At the r2SCAN level, a dilute Ru solute in FeAl6 (space group Cmcm) (remark: it replaces Fe; with a chemical potential of -0.94 eV for the replaced atom) shows an impurity solution energy relative to its pure element of -2.41 eV.
According to r2SCAN, a dilute Cu solute in hexagonal Mn3Sn (space group P63/mmc) (remark: it replaces Mn; with a chemical potential of 0.0 eV for the replaced atom) has an impurity solution energy relative to its pure element of 0.12 eV.
At the r2SCAN level, a dilute solid solution of phosphorus in ThSi2-type YSi<sub>2</sub> (space group I4<sub>1</sub>/amd, tetragonal) (remark: it replaces Si; with a chemical potential of 0.0 eV for the replaced atom) shows an impurity solution energy relative to its pure element of -0.24 eV.
According to r2SCAN, a dilute solid solution of germanium in Ti<sub>2</sub>AlO (space group P6<sub>3</sub>/mmc, hexagonal) (remark: it replaces Al; with a chemical potential of -0.72 eV for the replaced atom) has an impurity solution energy relative to its pure element of -0.88 eV.
According to r2SCAN, a dilute solid solution of molybdenum in Fe<sub>5</sub>Al<sub>8</sub> (space group I-43m, cubic) (remark: it replaces Fe; with a chemical potential of -0.25 eV for the replaced atom) has an impurity solution energy relative to its pure element of -0.13 eV.
According to r2SCAN, a dilute solid solution of silicon in tetragonal Fe<sub>2</sub>B (remark: it replaces B; with a chemical potential of -0.73 eV for the replaced atom) has an impurity solution energy relative to its pure element of 0.07 eV.
At the r2SCAN level, a dilute Cu solute in YMgAg (space group P-62m) (remark: it replaces Ag; with a chemical potential of -0.63 eV for the replaced atom) shows an impurity solution energy relative to its pure element of -0.38 eV.
At the r2SCAN level, a dilute Cr solute in Pt2Sn3 (space group P63/mmc) (remark: it replaces Sn; with a chemical potential of -0.13 eV for the replaced atom) shows an impurity solution energy relative to its pure element of 0.57 eV.
According to r²SCAN+rVV10, a dilute Ba solute in MoTe2 (space group P21/m) (remark: it replaces Te; with a chemical potential of -0.29 eV for the replaced atom) has an impurity solution energy relative to its pure element of -1.54 eV.
At the r2SCAN level, a dilute Ti solute in NaLuPd6O8 (space group Pm-3) (remark: it replaces Lu; with a chemical potential of -8.29 eV for the replaced atom) shows an impurity solution energy relative to its pure element of -5.54 eV.
According to r²SCAN+rVV10, a dilute W solute in Bi3Se4 (space group R-3m) (remark: it replaces Se; with a chemical potential of -0.73 eV for the replaced atom) has an impurity solution energy relative to its pure element of 1.67 eV.
According to r2SCAN, a dilute solid solution of copper in Sc<sub>4</sub>SeS<sub>2</sub> (space group R-3m, rhombohedral) (remark: it replaces Se; with a chemical potential of -3.82 eV for the replaced atom) has an impurity solution energy relative to its pure element of -0.08 eV.
According to r2SCAN, a dilute substitutional Ca impurity at the W site in orthorhombic W<sub>2</sub>C (remark: with a chemical potential of 0.0 eV for the replaced atom) has an impurity solution energy relative to its pure element of 1.18 eV.
At the r2SCAN level, a dilute solid solution of tellurium in η2-CuAl (space group C2/m, monoclinic) (remark: it replaces Al; with a chemical potential of -0.26 eV for the replaced atom) shows an impurity solution energy relative to its pure element of 1.84 eV.
At the r2SCAN level, a dilute solid solution of magnesium in FeB-type TiSi (remark: it replaces Ti; with a chemical potential of -1.54 eV for the replaced atom) shows an impurity solution energy relative to its pure element of 0.88 eV.
At the r2SCAN level, a dilute solid solution of ruthenium in TiAl<sub>3</sub> (space group I4/mmm, tetragonal) (remark: it replaces Ti; with a chemical potential of -1.75 eV for the replaced atom) shows an impurity solution energy relative to its pure element of -1.44 eV.
According to r2SCAN, a dilute solid solution of gallium in Zr<sub>2</sub>InN (space group P6<sub>3</sub>/mmc, hexagonal) (remark: it replaces In; with a chemical potential of -0.57 eV for the replaced atom) has an impurity solution energy relative to its pure element of -0.58 eV.
At the r2SCAN level, a dilute solid solution of rhodium in CaPdIn<sub>2</sub> (space group Cmcm, orthorhombic) (remark: it replaces Pd; with a chemical potential of -1.08 eV for the replaced atom) shows an impurity solution energy relative to its pure element of -0.78 eV.
At the r2SCAN level, a dilute solid solution of indium in La<sub>2</sub>Zn<sub>6</sub>Ge<sub>3</sub> (space group P-62m, hexagonal) (remark: it replaces Ge; with a chemical potential of -0.32 eV for the replaced atom) shows an impurity solution energy relative to its pure element of 0.43 eV.
At the r2SCAN level, a dilute solid solution of rhodium in ZrSi2-type HfSi<sub>2</sub> (remark: it replaces Si; with a chemical potential of 0.0 eV for the replaced atom) shows an impurity solution energy relative to its pure element of -0.67 eV.
According to r2SCAN, a dilute solid solution of manganese in L12 Cu<sub>3</sub>Ag (space group Pm-3m, cubic) (remark: it replaces Ag; with a chemical potential of 0.0 eV for the replaced atom) has an impurity solution energy relative to its pure element of -0.35 eV.
According to r2SCAN, a dilute solid solution of magnesium in L10 MnAl (remark: it replaces Mn; with a chemical potential of -0.49 eV for the replaced atom) has an impurity solution energy relative to its pure element of 0.54 eV.
At the r²SCAN+rVV10 level, a dilute B solute on Se's site in 3R-NbSe2 (space group R3m) (remark: with a chemical potential of -0.71 eV for the replaced atom) shows an impurity solution energy relative to its pure element of 2.45 eV.
At the r2SCAN level, a dilute solid solution of tellurium in Co<sub>2</sub>N (space group Pnnm, orthorhombic) (remark: it replaces Co; with a chemical potential of 0.0 eV for the replaced atom) shows an impurity solution energy relative to its pure element of 4.37 eV.
At the r²SCAN+rVV10 level, a dilute solid solution of germanium in 1T-HfTe<sub>2</sub> (space group P-3m1, trigonal) (remark: it replaces Hf; with a chemical potential of -2.89 eV for the replaced atom) shows an impurity solution energy relative to its pure element of 0.51 eV.
At the r2SCAN level, a dilute solid solution of phosphorus in Ti<sub>4</sub>GeSi<sub>7</sub> (space group P-1, triclinic) (remark: it replaces Ge; with a chemical potential of 0.0 eV for the replaced atom) shows an impurity solution energy relative to its pure element of -0.37 eV.
At the r2SCAN level, a dilute solid solution of copper in IrPdB (space group Fdd2, orthorhombic) (remark: it replaces Pd; with a chemical potential of -0.4 eV for the replaced atom) shows an impurity solution energy relative to its pure element of -0.28 eV.
According to r2SCAN, a dilute P solute in CePd2Si2 (space group I4/mmm) (remark: it replaces Si; with a chemical potential of -1.08 eV for the replaced atom) has an impurity solution energy relative to its pure element of -1.59 eV.
According to r2SCAN, a dilute substitutional Ti impurity at the Mo site in MoN (space group P6<sub>3</sub>/mmc, hexagonal) (remark: with a chemical potential of 0.0 eV for the replaced atom) has an impurity solution energy relative to its pure element of -3.45 eV.
According to r2SCAN, a dilute solid solution of sulfur in Nb<sub>4</sub>N<sub>5</sub> (space group I4/m, tetragonal) (remark: it replaces N; with a chemical potential of -0.08 eV for the replaced atom) has an impurity solution energy relative to its pure element of 1.82 eV.
At the r2SCAN level, a dilute solid solution of gallium in Pt<sub>3</sub>Si (space group Pnma, orthorhombic) (remark: it replaces Si; with a chemical potential of -2.41 eV for the replaced atom) shows an impurity solution energy relative to its pure element of -2.05 eV.
According to r2SCAN, a dilute solid solution of niobium in Zr<sub>4</sub>Fe<sub>2</sub>N (space group Fd-3m, cubic) (remark: it replaces Zr; with a chemical potential of 0.0 eV for the replaced atom) has an impurity solution energy relative to its pure element of -0.38 eV.